Computed values

crystal & case & functional & remark & initial-state In 1s binding-energy shift (relative to its element's mean in the defect-free film) [eV] & initial-state In 1s binding-energy shift (relative to the same atom without the defect) [eV] \\
\hline
amorphous InGaZnO4 of low density (5.24 g/cm³) & In atom (bonded to 4 O; 3.75 Å from the defect) at interstitial H (charge -1; as H on metal; nearest metals Zn at 1.6 Å, Zn at 1.7 Å, Ga at 2.7 Å, Zn at 3.1 Å and In at 3.1 Å) & r2SCAN & not checked against measurements; a learned potential made the glass; usually not the lowest form at this charge; without the cell's charged background, about 0.2 eV higher per unit of positive charge; with the core hole its sign may differ & 0.21 & 0.04 \\